Q: What does DFT-r2SCAN give for SrPt2Zn5 in Immm?
A: The hyperbolic bandwidth is 0.00 eV and the average imaginary part of the interband relative permittivity (800–2500 nm) is 41.

Task: estimate the DFT-r2SCAN result for Ca2Au3Zn in Cm.
Answer: hyperbolic bandwidth 0.00 eV and average imaginary part of the interband relative permittivity (800–2500 nm) 27

Task: estimate the DFT-r2SCAN result for W2CoPt in I4/mmm.
Answer: hyperbolic bandwidth 0.00 eV and average imaginary part of the interband relative permittivity (800–2500 nm) 55

Q: What does DFT-r2SCAN give for monoclinic Al7 Cu4 Mg3 in C2/m?
A: The hyperbolic bandwidth is 0.00 eV and the average imaginary part of the interband relative permittivity (800–2500 nm) is 63.

Task: estimate the DFT-r2SCAN result for orthorhombic In1 Mg2 Sn3 in Cmmm.
Answer: hyperbolic bandwidth 0.00 eV and average imaginary part of the interband relative permittivity (800–2500 nm) 61

Q: What does DFT-r2SCAN give for hexagonal B1 Fe4 Hf1 in P6/mmm?
A: The hyperbolic bandwidth is 0.00 eV and the average imaginary part of the interband relative permittivity (800–2500 nm) is 46.

Q: What does DFT-r2SCAN give for orthorhombic Ca3 Pt2 Sn7 in Cmmm?
A: The hyperbolic bandwidth is 0.00 eV and the average imaginary part of the interband relative permittivity (800–2500 nm) is 34.

Q: What does r²SCAN+rVV10 give for monoclinic As1 La4 Se1 Te2 in P2/m?
A: The hyperbolic bandwidth is 0.00 eV and the average imaginary part of the interband relative permittivity (800–2500 nm) is 14.

Q: What does r²SCAN+rVV10 give for rhombohedral Br12 Rh1 S2 in R-3m?
A: The hyperbolic bandwidth is 0.00 eV and the average imaginary part of the interband relative permittivity (800–2500 nm) is 2.1.

Q: What does DFT-r2SCAN give for tetragonal Cd4 Li3 Sc1 in P4/mmm?
A: The hyperbolic bandwidth is 0.00 eV and the average imaginary part of the interband relative permittivity (800–2500 nm) is 30.

Task: estimate the DFT-r2SCAN result for orthorhombic Ga6 In1 Mg5 in Immm.
Answer: hyperbolic bandwidth 0.00 eV and average imaginary part of the interband relative permittivity (800–2500 nm) 48

Task: estimate the DFT-r2SCAN result for orthorhombic Cr2 Ir1 Rh1 in Cmmm.
Answer: hyperbolic bandwidth 0.00 eV and average imaginary part of the interband relative permittivity (800–2500 nm) 56

Task: estimate the DFT-r2SCAN result for Ca2PdSi3 in P6/mmm.
Answer: hyperbolic bandwidth 0.00 eV and average imaginary part of the interband relative permittivity (800–2500 nm) 14

Q: What does DFT-r2SCAN give for monoclinic Ca1 Pt1 Y1 in C2/m?
A: The hyperbolic bandwidth is 0.00 eV and the average imaginary part of the interband relative permittivity (800–2500 nm) is 30.

Task: estimate the DFT-r2SCAN result for tetragonal Mn1 Pd2 Sc1 in P4/mmm.
Answer: hyperbolic bandwidth 0.00 eV and average imaginary part of the interband relative permittivity (800–2500 nm) 24

Task: estimate the DFT-r2SCAN result for Ti6Ta2Mo in P-3.
Answer: hyperbolic bandwidth 0.00 eV and average imaginary part of the interband relative permittivity (800–2500 nm) 55